anatase (titania), Cu_Ti center, net spin 4 μB at charge +1 and 3 μB at charge 0 | DFT (r2SCAN) (remark: the same atoms are lower as another defect; such values missed their lab check) | effective harmonic phonon energy of the q = +1 potential energy curve in the +1/0 configuration coordinate diagram 31 meV | reorganisation energy λ for q = 0, starting at the q = +1 equilibrium geometry 0.85 eV | SHR in charge state 0, from the geometry of charge state +1 19 | effective harmonic phonon energy of the q = 0 potential energy curve in the +1/0 configuration coordinate diagram 36 meV | free-to-bound emission linewidth at 0 K (electron capture in charge state +1) 0.46 eV
zircon (ZrSiO4), La_Zr center, net spin 1 μB at charge 0 and 0 μB at charge -1 | DFT (r2SCAN) (remark: depends on the cell's size; less sure for a partly filled level; such values missed their lab check) | effective harmonic phonon energy of the q = 0 potential energy curve in the 0/-1 configuration coordinate diagram 40 meV | reorganisation energy λ for q = -1, starting at the q = 0 equilibrium geometry 0.34 eV | SHR in charge state -1, from the geometry of charge state 0 4.0 | effective harmonic phonon energy of the q = -1 potential energy curve in the 0/-1 configuration coordinate diagram 50 meV | free-to-bound emission linewidth at 0 K (electron capture in charge state 0) 0.42 eV
monoclinic indium gallium zinc oxide (space group P2/m, No. 10), Li_Zn-Li_Zn associate, with its cations ordered, net spin 1 μB at charge +1 and 0 μB at charge 0 | HISS (remark: such values missed their lab check) | effective harmonic phonon energy of the q = +1 potential energy curve in the +1/0 configuration coordinate diagram 25 meV | reorganisation energy λ for q = 0, starting at the q = +1 equilibrium geometry 1.48 eV | SHR in charge state 0, from the geometry of charge state +1 48 | effective harmonic phonon energy of the q = 0 potential energy curve in the +1/0 configuration coordinate diagram 27 meV | free-to-bound emission linewidth at 0 K (electron capture in charge state +1) 0.48 eV
elemental silicon, Pt_i center, net spin 1 μB at charge +1 and 0 μB at charge 0 | HISS (remark: such values missed their lab check) | effective harmonic phonon energy of the q = +1 potential energy curve in the +1/0 configuration coordinate diagram 18 meV | reorganisation energy λ for q = 0, starting at the q = +1 equilibrium geometry 0.17 eV | SHR in charge state 0, from the geometry of charge state +1 9.5 | effective harmonic phonon energy of the q = 0 potential energy curve in the +1/0 configuration coordinate diagram 18 meV | free-to-bound emission linewidth at 0 K (electron capture in charge state +1) 0.13 eV
antiferrodistortive strontium titanium oxide, Mg_Ti center, net spin 1 μB at charge -1 and 0 μB at charge -2 | HISS (remark: one charge is never the lowest (negative U); depends on the cell's size; may include a distortion of the host itself; such values missed their lab check) | effective harmonic phonon energy of the q = -1 potential energy curve in the -1/-2 configuration coordinate diagram 34 meV | reorganisation energy λ for q = -2, starting at the q = -1 equilibrium geometry 1.49 eV | SHR in charge state -2, from the geometry of charge state -1 37 | effective harmonic phonon energy of the q = -2 potential energy curve in the -1/-2 configuration coordinate diagram 35 meV | free-to-bound emission linewidth at 0 K (electron capture in charge state -1) 0.59 eV
rhombohedral LaAlO3 (space group R-3c), vacancy of Al, net spin 2 μB at charge +1 and 1 μB at charge 0, in a metastable form at charge 0 | DFT (r2SCAN) (remark: the same atoms are lower as another defect; such values missed their lab check) | effective harmonic phonon energy of the q = +1 potential energy curve in the +1/0 configuration coordinate diagram 17 meV | reorganisation energy λ for q = 0, starting at the q = +1 equilibrium geometry 0.98 eV | SHR in charge state 0, from the geometry of charge state +1 29 | effective harmonic phonon energy of the q = 0 potential energy curve in the +1/0 configuration coordinate diagram 27 meV | free-to-bound emission linewidth at 0 K (electron capture in charge state +1) 0.48 eV
zinc-blende ZnSe (space group F-43m), P on Se's site, net spin 0 μB at charge +1 and 1 μB at charge 0 | DFT (r2SCAN) (remark: one vibration describes it poorly; one charge would lose its carrier to a band; such values missed their lab check) | effective harmonic phonon energy of the q = +1 potential energy curve in the +1/0 configuration coordinate diagram 22 meV | SHR in charge state 0, from the geometry of charge state +1 110 | effective harmonic phonon energy of the q = 0 potential energy curve in the +1/0 configuration coordinate diagram 24 meV
bixbyite indium sesquioxide, Cd_In center, on the In site with 6 O neighbours at a mean 2.19 Å, net spin 1 μB at charge 0 and 0 μB at charge -1 | DFT (r2SCAN) (remark: such values missed their lab check) | effective harmonic phonon energy of the q = 0 potential energy curve in the 0/-1 configuration coordinate diagram 34 meV | reorganisation energy λ for q = -1, starting at the q = 0 equilibrium geometry 0.52 eV | SHR in charge state -1, from the geometry of charge state 0 11 | effective harmonic phonon energy of the q = -1 potential energy curve in the 0/-1 configuration coordinate diagram 37 meV | free-to-bound emission linewidth at 0 K (electron capture in charge state 0) 0.40 eV
cubic scandium(III) oxide (space group Ia-3, No. 206), N_O center, net spin 2 μB at charge +3 and 1 μB at charge +2 | DFT (r2SCAN) (remark: one charge is never the lowest (negative U); such values missed their lab check) | effective harmonic phonon energy of the q = +3 potential energy curve in the +3/+2 configuration coordinate diagram 49 meV | reorganisation energy λ for q = +2, starting at the q = +3 equilibrium geometry 1.21 eV | SHR in charge state +2, from the geometry of charge state +3 22 | effective harmonic phonon energy of the q = +2 potential energy curve in the +3/+2 configuration coordinate diagram 50 meV | free-to-bound emission linewidth at 0 K (electron capture in charge state +3) 0.63 eV
rutile germanium oxide (space group P42/mnm, No. 136), N_O center, net spin 1 μB at charge +2 and 0 μB at charge +1, in a metastable form at charge +2 | DD-r²SCAN (remark: one charge is never the lowest (negative U); such values missed their lab check) | effective harmonic phonon energy of the q = +2 potential energy curve in the +2/+1 configuration coordinate diagram 36 meV | reorganisation energy λ for q = +1, starting at the q = +2 equilibrium geometry 2.26 eV | SHR in charge state +1, from the geometry of charge state +2 41 | effective harmonic phonon energy of the q = +1 potential energy curve in the +2/+1 configuration coordinate diagram 52 meV | free-to-bound emission linewidth at 0 K (electron capture in charge state +2) 0.65 eV
3C-SiC (space group F-43m), B on C's site, net spin 2 μB at charge +1 and 1 μB at charge 0 | DFT (r2SCAN) (remark: one charge would lose its carrier to a band; such values missed their lab check) | effective harmonic phonon energy of the q = +1 potential energy curve in the +1/0 configuration coordinate diagram 38 meV | reorganisation energy λ for q = 0, starting at the q = +1 equilibrium geometry 0.23 eV | SHR in charge state 0, from the geometry of charge state +1 3.4 | effective harmonic phonon energy of the q = 0 potential energy curve in the +1/0 configuration coordinate diagram 55 meV | free-to-bound emission linewidth at 0 K (electron capture in charge state +1) 0.29 eV
diamond (carbon), Mg_C center, net spin 1 μB at charge -1 and 0 μB at charge -2 | DFT (r2SCAN) (remark: such values missed their lab check) | effective harmonic phonon energy of the q = -1 potential energy curve in the -1/-2 configuration coordinate diagram 97 meV | reorganisation energy λ for q = -2, starting at the q = -1 equilibrium geometry 0.04 eV | SHR in charge state -2, from the geometry of charge state -1 0.44 | effective harmonic phonon energy of the q = -2 potential energy curve in the -1/-2 configuration coordinate diagram 98 meV | free-to-bound emission linewidth at 0 K (electron capture in charge state -1) 0.15 eV
m-hafnium dioxide, Sc_Hf-V_O associate, on the O site with 3 Hf neighbours at a mean 2.08 Å, net spin 1 μB at charge +2 and 0 μB at charge +1 | hybrid DFT (HSE06) (remark: such values missed their lab check) | effective harmonic phonon energy of the q = +2 potential energy curve in the +2/+1 configuration coordinate diagram 28 meV | reorganisation energy λ for q = +1, starting at the q = +2 equilibrium geometry 1.46 eV | SHR in charge state +1, from the geometry of charge state +2 39 | effective harmonic phonon energy of the q = +1 potential energy curve in the +2/+1 configuration coordinate diagram 33 meV | free-to-bound emission linewidth at 0 K (electron capture in charge state +2) 0.59 eV
rutile stannic oxide (space group P42/mnm, No. 136), Si_Sn center, net spin 1 μB at charge +1 and 0 μB at charge 0 | DFT (r2SCAN) (remark: one charge would lose its carrier to a band; such values missed their lab check) | effective harmonic phonon energy of the q = +1 potential energy curve in the +1/0 configuration coordinate diagram 23 meV | reorganisation energy λ for q = 0, starting at the q = +1 equilibrium geometry 0.37 eV | SHR in charge state 0, from the geometry of charge state +1 6.1 | effective harmonic phonon energy of the q = 0 potential energy curve in the +1/0 configuration coordinate diagram 38 meV | free-to-bound emission linewidth at 0 K (electron capture in charge state +1) 0.39 eV
monoclinic zirconium oxide, As_O center, on the O site with 3 Zr neighbours at a mean 2.09 Å, net spin 1 μB at charge +6 and 0 μB at charge +5, in a metastable form at charge +5 | DFT (r2SCAN) (remark: it has rearranged away from the named sites; one charge is never the lowest (negative U); an unsure charge correction; such values missed their lab check) | effective harmonic phonon energy of the q = +6 potential energy curve in the +6/+5 configuration coordinate diagram 25 meV | reorganisation energy λ for q = +5, starting at the q = +6 equilibrium geometry 1.41 eV | SHR in charge state +5, from the geometry of charge state +6 44 | effective harmonic phonon energy of the q = +5 potential energy curve in the +6/+5 configuration coordinate diagram 28 meV | free-to-bound emission linewidth at 0 K (electron capture in charge state +6) 0.55 eV
wurtzite GaN (space group P63mc), Ca on Ga's site next to Si on Ga's site, net spin 1 μB at charge +1 and 0 μB at charge 0 | hybrid DFT (HSE06) (remark: such values missed their lab check) | effective harmonic phonon energy of the q = +1 potential energy curve in the +1/0 configuration coordinate diagram 31 meV | reorganisation energy λ for q = 0, starting at the q = +1 equilibrium geometry 0.64 eV | SHR in charge state 0, from the geometry of charge state +1 16 | effective harmonic phonon energy of the q = 0 potential energy curve in the +1/0 configuration coordinate diagram 35 meV | free-to-bound emission linewidth at 0 K (electron capture in charge state +1) 0.41 eV
wurtzite ZnO (space group P63mc), As on O's site, net spin 0 μB at charge +5 and 1 μB at charge +4, in a metastable form at charge +5 | DFT (r2SCAN) (remark: it has rearranged away from the named sites; one charge is never the lowest (negative U); the same atoms are lower as another defect; an unsure charge correction; one vibration describes it poorly; such values missed their lab check) | effective harmonic phonon energy of the q = +5 potential energy curve in the +5/+4 configuration coordinate diagram 35 meV | effective harmonic phonon energy of the q = +4 potential energy curve in the +5/+4 configuration coordinate diagram 17 meV
beta-Ga2O3 (space group C2/m), F on O's site next to a vacancy of Ga, on the Ga site with 4 O neighbours at a mean 1.84 Å and the O site with 3 Ga neighbours at a mean 1.91 Å, net spin 3 μB at charge +1 and 2 μB at charge 0, in a metastable form at charge 0 | DFT (r2SCAN) (remark: the spin is unsure; such values missed their lab check) | effective harmonic phonon energy of the q = +1 potential energy curve in the +1/0 configuration coordinate diagram 33 meV | reorganisation energy λ for q = 0, starting at the q = +1 equilibrium geometry 0.97 eV | SHR in charge state 0, from the geometry of charge state +1 21 | effective harmonic phonon energy of the q = 0 potential energy curve in the +1/0 configuration coordinate diagram 39 meV | free-to-bound emission linewidth at 0 K (electron capture in charge state +1) 0.47 eV
ceria (cerium(IV) oxide), Sc_Ce center, net spin 2 μB at charge +1 and 1 μB at charge 0 | DFT (r2SCAN) (remark: the same atoms are lower as another defect; such values missed their lab check) | effective harmonic phonon energy of the q = +1 potential energy curve in the +1/0 configuration coordinate diagram 25 meV | reorganisation energy λ for q = 0, starting at the q = +1 equilibrium geometry 0.97 eV | SHR in charge state 0, from the geometry of charge state +1 28 | effective harmonic phonon energy of the q = 0 potential energy curve in the +1/0 configuration coordinate diagram 31 meV
HfZrO4 (space group Pc), Zn on Hf's site, net spin 0 μB at charge 0 and 1 μB at charge -1 | DFT (r2SCAN) (remark: one charge is never the lowest (negative U); one vibration describes it poorly; such values missed their lab check) | effective harmonic phonon energy of the q = 0 potential energy curve in the 0/-1 configuration coordinate diagram 60 meV | effective harmonic phonon energy of the q = -1 potential energy curve in the 0/-1 configuration coordinate diagram 28 meV
cubic Y2O3 (space group Ia-3), interstitial O, net spin 1 μB at charge +1 and 0 μB at charge 0 | HISS (remark: such values missed their lab check) | effective harmonic phonon energy of the q = +1 potential energy curve in the +1/0 configuration coordinate diagram 28 meV | reorganisation energy λ for q = 0, starting at the q = +1 equilibrium geometry 1.73 eV | SHR in charge state 0, from the geometry of charge state +1 48 | effective harmonic phonon energy of the q = 0 potential energy curve in the +1/0 configuration coordinate diagram 33 meV | free-to-bound emission linewidth at 0 K (electron capture in charge state +1) 0.55 eV
β-Si3N4 (space group P63/m), O on N's site next to interstitial O, on the N site with 3 Si neighbours at a mean 1.73 Å, net spin 1 μB at charge 0 and 0 μB at charge -1 | HISS (remark: such values missed their lab check) | effective harmonic phonon energy of the q = 0 potential energy curve in the 0/-1 configuration coordinate diagram 42 meV | reorganisation energy λ for q = -1, starting at the q = 0 equilibrium geometry 1.45 eV | SHR in charge state -1, from the geometry of charge state 0 32 | effective harmonic phonon energy of the q = -1 potential energy curve in the 0/-1 configuration coordinate diagram 41 meV | free-to-bound emission linewidth at 0 K (electron capture in charge state 0) 0.56 eV